Computed values

r2SCAN with independent particles and HSE06's gap, where absorption reaches 1 per μm gives BaGa2As2 (P21/c, #14) (remark: by direct transitions alone, 0.21 eV above the indirect gap) a photon energy at which the absorption coefficient reaches 1 μm⁻¹ of 1.95 eV. r2SCAN meta-GGA gives the (133) surface of Dy2Co5B4 (Fmmm) a surface energy γ of 2.29 J m-2. r2SCAN meta-GGA predicts that Pr2Sn2O7 (Fd-3m) has a splitting between the lowest and next conduction bands at the conduction band minimum of 1.66 eV, a closest approach in energy of the top valence band to the next lower band around the VBM of 0.00 eV, a hole effective mass in the lightest direction of 2.01 m₀, a maximum eigenvalue of the hole effective-mass tensor of 2.01 m₀, a depth of the highest opposite-spin valence state below the valence band maximum of 0.00 eV and an energy separation to the next band at the valence band maximum of 0.00 eV. HSE06 hybrid DFT predicts that SrZn2O3 (Immm, #71) has a theoretical minimum direct band gap of 3.63 eV. r2SCAN+rVV10 gives sodium octahydrotriborate (Pmn21, #31) a shear modulus of elasticity of 10 GPa and a modulus of elasticity of 26 GPa. HSE06 hybrid DFT predicts that BiCo2O6 (P42/mnm, #136) (remark: the magnetic order is undecided) has a net magnetization of 0.33 Bohr magnetons per atom. r2SCAN meta-GGA gives Ba3Ga4O9 (P-1, #2) an a-axis lattice thermal conductivity at room temperature (r2SCAN, phonon BTE) of 1.40 W/mK, a b-axis κl at room temperature obtained by solving the BTE with the r²SCAN functional of 1.51 W/mK, a κph ∥ c (300 K, BTE, r2SCAN) of 1.57 W/mK, a κ-weighted median phonon MFP (r2SCAN, BTE, 300 K) of 22.3 nm, a κL (avg., isotopically pure, 300 K, r2SCAN-BTE) of 1.51 W/mK and a τ_4ph⁻¹/τ_tot⁻¹ for heat-carrying modes (r2SCAN-BTE, T = 300 K) of 25.6 %. r2SCAN meta-GGA gives the (110) face of NbOsB (Pbam, #55) a workfunction of 3.90 eV. r2SCAN meta-GGA gives Ca3HgO4 (Pmmn, #59) an E_form of -2.42 eV per atom. r2SCAN with spin-orbit coupling predicts that CdTa2N3 (P63/mcm, #193) has a signed inversion gap at the r2SCAN level (positive if normal, negative if inverted) of -0.48 eV. r2SCAN meta-GGA gives the (310) face of Nb3Al2C (P4132, #213) a surface energy γ of 2.57 J m-2. the Bethe-Salpeter equation for an X-ray absorption spectrum (on r2SCAN's bands) gives silver cyanate (P21/m, #11) a BSE absorption cross-section at the first C K-edge peak of 10.1 Mb. r2SCAN meta-GGA gives Zr3Zn3N (Fd-3m) a spectral width of the hyperbolic region of 0.00 eV, a chroma of 13, a color coordinate L* of 75, a CIELAB a* of -2, a b* of 13 and a lowest principal plasma energy of 1.92 eV. r2SCAN meta-GGA predicts that SrAg2Sn2 (I4/mmm, #139) has an E_form of -0.39 eV per atom. anisotropic Eliashberg theory in r2SCAN gives Sc6AsSe5 (C2/m, #12) a r2SCAN superconducting critical temperature from the anisotropic Eliashberg equations with any spin–orbit coupling (SOC) correction applied of 0.5 K. r2SCAN with the coupling to phonons gives Zr8C2N3 (C2/m, #12) a Sommerfeld constant γ from r2SCAN of 21.29 mJ/(mol K²). r2SCAN+rVV10 gives Al4SnSb2Te (I-42m) a LTC in the direction of easiest heat flow at room temperature from the phonon Boltzmann equation at the r2SCAN level of 28.18 W/mK. r2SCAN meta-GGA predicts that the (110) face of MnGaAl2 (I4/mmm, #139) has a surface energy γ of 1.13 J m-2. r2SCAN meta-GGA predicts that MgPdAu4 (C2/m) has a crystal density of 15.06 g/cm³, an energy relative to competing phases of 28 meV/atom, a crystal binding energy relative to isolated atoms of 3.58 eV per atom and a DOS at the Fermi level of 0.28 per eV per atom. r2SCAN meta-GGA predicts that the (10-12) face of Ta4AlC3 MAX phase has a surface energy γ of 2.44 J m-2. r2SCAN+rVV10 gives the (101) face of orthorhombic lanthanum titanium trioxide (Pnma, #62) a surface energy γ of 1.57 J m-2. r2SCAN, at 300 K with vibrations predicts that CaRh6Si3As (P-6m2, #187) has a V(300 K) from r2SCAN with phonon contributions of 14.84 Å³ per atom. r2SCAN with independent particles and HSE06's gap, at long wavelengths gives ordered Ga0.5Al0.5Sb (R3m, #160) a static birefringence Δn (IPA) of 0.022 and an independent-particle refractive index in the long-wavelength limit of 3.42. r2SCANh predicts that C-type lutetium oxide has a low-frequency dielectric constant of 12.1. Experiment gives it a static permittivity of 12.5 (cubic, bulk value).